Computed values

We ran DFT-PBEsol on cubic copper in No. 225 (pure shear stress on the (111) plane in the [11̄0] direction) and found that its Cauchy shear stress τ under 1.4% shear deformation is 0.55 GPa, its Cauchy shear stress τ under 3.5% shear deformation is 1.33 GPa, its Cauchy shear stress τ under 7% shear deformation is 2.36 GPa, its Cauchy shear stress τ under 10.5% shear deformation is 2.92 GPa, its Cauchy shear stress τ under 12.2% shear deformation is 2.98 GPa and its Cauchy shear stress τ under 14% shear deformation is 2.95 GPa.
When an ordered alloy with Sb on 1 of 8 N sites in aluminum nitride in No. 186 (wurtzite-type, uncharged Al₈N₇Sb cell in space group P3m1, under pure shear stress along [1̄21̄0] on (101̄0), remaining stresses relaxed) is calculated with DFT-PBEsol, the Cauchy shear stress τ under 1.4% shear deformation is 1.12 GPa, the Cauchy shear stress τ under 3.5% shear deformation is 2.78 GPa, the Cauchy shear stress τ under 7% shear deformation is 5.30 GPa, the Cauchy shear stress τ under 10.5% shear deformation is 7.21 GPa, the Cauchy shear stress τ under 14% shear deformation is 8.15 GPa and the Cauchy shear stress τ under 15.8% shear deformation is 8.25 GPa.
We ran DFT-r2SCAN on cubic Be1 Cu1 in No. 221 (pure shear stress on the (110) plane in the [001] direction) (remark: past the first instability in r2SCAN) and found that its Cauchy shear stress τ under 14% shear deformation is 15.5 GPa, its Cauchy shear stress τ under 17.5% shear deformation is 17.6 GPa, its Cauchy shear stress τ under 21% shear deformation is 18.5 GPa, its Cauchy shear stress τ under 24.5% shear deformation is 18.5 GPa and its Cauchy shear stress τ under 28% shear deformation is 17.9 GPa.
We ran RPBE on GeTe in R3m (polar rhombohedral structure, in shear on (01-1-1) along [10-11], other stresses relaxed) (remark: past the peak, where the crystal may have given way) and found that its Cauchy shear stress τ under 5.2% shear deformation is 0.63 GPa.